Within HSE, CaCdAsF in P4/nmm is found to have a hole Fermi surface complexity factor (HSE06) of 3.8, a HSE06 hole effective mass along the lightest direction of 0.40 mₑ, a min[E_VB1(k) − E_VB2(k)] for the top two valence bands near the VBM (HSE06) of 0.16 eV, an assured HSE06 complexity factor for holes of 3.2 and an assured hole density-of-states effective mass (HSE06) of 1.30 mₑ.

Ba3Cd2As2F4 in I4/mmm, tetragonal was studied in HSE, where its hole Fermi surface complexity factor (HSE06) equals 2.8, its HSE06 hole effective mass along the lightest direction equals 0.36 mₑ, its min[E_VB1(k) − E_VB2(k)] for the top two valence bands near the VBM (HSE06) equals 0.19 eV, its assured HSE06 complexity factor for holes equals 2.8 and its assured hole density-of-states effective mass (HSE06) equals 1.08 mₑ.